Calculated properties

wurtzite AlN with Be on 4.17% of the cation sites and O on 4.17% of the anion sites, stress-free, one quasi-random Al46Be2N46O2 cell by GGA-PBEsol (remark: the same calculation in r2SCAN+rVV10 missed its lab check) -> optical permittivity perpendicular to c 4.48, optical permittivity along c 4.70
wurtzite AlN with Zn on 4.17% of the cation sites and V on 2.08% of the cation sites, stress-free, one quasi-random Al45Zn2VN48 cell by HSE (remark: the same calculation in r2SCAN+rVV10 missed its lab check) -> optical permittivity perpendicular to c 4.31, optical permittivity along c 4.53
wurtzite AlN co-doped with Mg (8.33% of cation sites) and Ti (8.33% of cation sites), (0001) thin film under +1% biaxial strain, one quasirandom Al40Mg4Ti4N48 supercell by r²SCAN (remark: the same calculation in r2SCAN+rVV10 missed its lab check) -> optical permittivity perpendicular to c 4.59, optical permittivity along c 4.90
wurtzite GaN with Zn on 8.33% of the cation sites and Zr on 8.33% of the cation sites, (0001) film at 0% biaxial strain, one quasi-random Ga40Zn4Zr4N48 cell by DFT-LDA (remark: the same calculation in r2SCAN+rVV10 missed its lab check) -> optical permittivity perpendicular to c 6.11, optical permittivity along c 6.37
B4 GaN with 4.17% P occupancy of the anion site, Ga48P2N46 cell at its equilibrium lattice parameters by r2SCAN+rVV10 (remark: this method missed its lab check) -> optical permittivity perpendicular to c 5.62, optical permittivity along c 5.85
wurtzite AlN co-doped with Ca (4.17% of cation sites) and Ge (4.17% of cation sites), fully relaxed, single Al44Ca2Ge2N48 SQS by r2SCAN+rVV10 (remark: this method missed its lab check) -> optical permittivity perpendicular to c 4.31, optical permittivity along c 4.48
Ga-doped wurtzite Al0.67Sc0.33N with Ga on 16.7% of cation sites, (0001) thin film under -2% biaxial strain, one quasirandom Al24Sc16Ga8N48 supercell by r²SCAN (remark: the same calculation in r2SCAN+rVV10 missed its lab check) -> optical permittivity perpendicular to c 5.11, optical permittivity along c 5.32
Sb-doped wurtzite AlN with Sb on 33.3% of cation sites, fully relaxed, single Al32Sb16N48 SQS by DFT-LDA (remark: the same calculation in r2SCAN+rVV10 missed its lab check; the gap is narrow, which makes responses unsure) -> optical permittivity perpendicular to c 11.46, optical permittivity along c 9.76
Lu-doped wurtzite AlN with Lu on 33.3% of cation sites, (0001) thin film under 0% biaxial strain, one quasirandom Al32Lu16N48 supercell by DFT-LDA (remark: the same calculation in r2SCAN+rVV10 missed its lab check) -> optical permittivity perpendicular to c 5.44, optical permittivity along c 5.64
Y-doped wurtzite Al0.75Sc0.25N with Y on 8.33% of cation sites, fully relaxed, single Al32Sc12Y4N48 SQS by r²SCAN (remark: the same calculation in r2SCAN+rVV10 missed its lab check) -> optical permittivity perpendicular to c 5.02, optical permittivity along c 5.20
wurtzite GaN co-doped with Zn (8.33% of cation sites) and Hf (8.33% of cation sites), (0001) thin film under -2% biaxial strain, one quasirandom Ga40Zn4Hf4N48 supercell by DFT-LDA (remark: the same calculation in r2SCAN+rVV10 missed its lab check) -> optical permittivity perpendicular to c 5.91, optical permittivity along c 6.29
wurtzite AlN with B on 16.7% of the cation sites, (0001) film at +3% biaxial strain, one quasi-random Al40B8N48 cell by DFT-LDA (remark: the same calculation in r2SCAN+rVV10 missed its lab check) -> optical permittivity perpendicular to c 4.72, optical permittivity along c 4.81
La-doped wurtzite GaN with La on 33.3% of cation sites, (0001) thin film under -2% biaxial strain, one quasirandom Ga32La16N48 supercell by GGA-PBEsol (remark: the same calculation in r2SCAN+rVV10 missed its lab check) -> optical permittivity perpendicular to c 7.61, optical permittivity along c 7.72
wurtzite AlN with Y on 25% of the cation sites, with the dopants filling adjacent basal planes in turn, stress-free, Al36Y12N48 cell by GGA-PBEsol (remark: the same calculation in r2SCAN+rVV10 missed its lab check; the cell is held, and may deform if free) -> optical permittivity perpendicular to c 5.96, optical permittivity along c 5.46
In-doped wurtzite GaN with In on 16.7% of cation sites, fully relaxed, single Ga40In8N48 SQS by r2SCAN+rVV10 (remark: this method missed its lab check) -> optical permittivity perpendicular to c 5.73, optical permittivity along c 5.90
Be-doped wurtzite ZnO with Be on 8.33% of cation sites, (0001) thin film under 0% biaxial strain, one quasirandom Zn44Be4O48 supercell by r2SCAN+rVV10 (remark: this method missed its lab check) -> optical permittivity perpendicular to c 4.18, optical permittivity along c 4.25